CuCl3 [C2/m], -3.6% uniaxial strain along [001]; r2SCAN+D3(BJ); maximum phonon frequency at Γ (simulation cell) 300.9 1/cm; maximum local spin moment 0.778 Bohr magnetons; total energy per atom referenced to zero strain 2.245 meV atom⁻¹; σ$_{uniaxial}$ (tensile > 0) -0.964 GPa
H$_2$BiSbS$_4$ [Cm, no. 8]; vdW-DF3-opt1; maximum phonon frequency at Γ (simulation cell) 2474 1/cm
MgZnGeO4 [Cmc21]; rigid-ion Morse (force field); maximum phonon frequency at Γ (simulation cell) 830.4 1/cm
LuAgCuZn3 [Amm2]; PET-MAD-S 1.6 (machine-learned potential); maximum phonon frequency at Γ (simulation cell) 263.0 1/cm
Al$_2$P$_2$Se$_5$S [Cm, no. 8]; rVV10; maximum phonon frequency at Γ (simulation cell) 444.1 1/cm; alloy formation enthalpy from the C2/m parent compounds AlPSe$_3$ and AlPS$_3$ 34.99 meV atom⁻¹
Cu$_4$K$_4$Se$_3$S [Imm2, no. 44]; HSE06; maximum phonon frequency at Γ (simulation cell) 267.1 1/cm; alloy formation enthalpy from the P63/mmc parent compounds KCuSe and KCuS 3.793 meV atom⁻¹
SnSi$_3$ [Pmm2, no. 25]; r2SCAN; maximum phonon frequency at Γ (simulation cell) 489.2 1/cm
SbAsO$_2$F$_2$ [P1, no. 1]; HSE06+D3(BJ); maximum phonon frequency at Γ (simulation cell) 798.1 1/cm
tetragonal ordered K₀.₅Rb₀.₅MgBi [P4mm, no. 99]; PBEsol0; maximum phonon frequency at Γ (simulation cell) 258.2 1/cm; alloy formation enthalpy from the P4/nmm parent compounds RbMgBi and KMgBi 2.055 meV atom⁻¹
HgCaAs [P$\bar{1}$, no. 2]; r2SCAN; maximum phonon frequency at Γ (simulation cell) 195.9 1/cm
Au (gold) [Cmcm, no. 63]; EAM (force field); maximum phonon frequency at Γ (simulation cell) 119.0 1/cm
ZnTe (zinc telluride) [I4/m, no. 87]; Stillinger-Weber (force field); maximum phonon frequency at Γ (simulation cell) 283.6 1/cm
Na$_3$H$_2$F [I4/mmm, no. 139]; r2SCAN+D3(BJ)-ATM; maximum phonon frequency at Γ (simulation cell) 938.3 1/cm
BaCaTiSnO6 [F-43m]; HISS; maximum phonon frequency at Γ (simulation cell) 863.5 1/cm
Ba2Y2O5 [Ima2]; HSE06; maximum phonon frequency at Γ (simulation cell) 649.4 1/cm
W$_3$MoV$_4$ [Fmmm, no. 69]; SevenNet-0 (machine-learned potential); maximum phonon frequency at Γ (simulation cell) 214.8 1/cm
Hg₂MnZnS₂Se₂ [P1, no. 1], -1.5% biaxial strain in the (001) plane; r2SCAN; maximum phonon frequency at Γ (simulation cell) 295.4 1/cm; maximum local spin moment 4.329 Bohr magnetons; total energy per atom referenced to zero strain 3.138 meV atom⁻¹; average in-plane stress (tensile positive) -1.358 GPa
PtTa [P4/mmm, no. 123]; PET-OMAD-S (machine-learned potential); maximum phonon frequency at Γ (simulation cell) 197.2 1/cm
Co$_2$MoTi$_3$ [P4/mmm, no. 123]; EAM (force field); maximum phonon frequency at Γ (simulation cell) 294.9 1/cm
Rb$_3$CsSb$_2$F$_{10}$ [Amm2, no. 38]; r2SCAN; maximum phonon frequency at Γ (simulation cell) 545.9 1/cm; alloy formation enthalpy from the Cmcm parent compounds Rb$_2$SbF$_5$ and Cs$_2$SbF$_5$ 6.254 meV atom⁻¹
Cu$_2$TlKBr$_4$ [I222, no. 23]; MACE-MPA-0 (machine-learned potential); maximum phonon frequency at Γ (simulation cell) 298.5 1/cm
Mg$_2$BaSeS$_2$ [Immm, no. 71]; r2SCAN; maximum phonon frequency at Γ (simulation cell) 320.4 1/cm; alloy formation enthalpy from the Immm parent compounds BaMg$_2$S$_3$ and BaMg$_2$Se$_3$ -9.199 meV atom⁻¹
Na$_2$S$_2$O$_5$ [P2$_1$/m, no. 11]; MACE-MPA-0 (machine-learned potential); maximum phonon frequency at Γ (simulation cell) 1115 1/cm
Pb2SiC3 [P3m1]; HSE03; maximum phonon frequency at Γ (simulation cell) 921.1 1/cm